monoclinic Hg2Cd2Se3S (space group C2, #5) by DFT-PBEsol => shear modulus (Hill average) 15.15 GPa, Young's modulus (Hill average) 41.54 GPa, highest zone-centre vibration of the computed cell 263.3 cm⁻¹, energy of mixing from CdHgSe2 and CdHgS2 in the I-42d structure 2.504 meV/atom, Poisson's ratio (Hill average) 0.371, longitudinal speed of sound in a polycrystal 3.314 km/s
hexagonal V3HfB8 (space group P6/mmm, #191) by WC => density of states within about 0.4 eV of the Fermi level 0.353 states/eV per atom